[r²SCAN] (100) intermetallic Sc₃Ir₄Zn surface (No. 123), terminated by 4 Ir, with Sc₃Zn beneath: vacuum work function = 4.5 eV
[r²SCAN] (0001) CGaNb₂ MAX phase surface, Nb-terminated, with C beneath: vacuum work function = 4.7 eV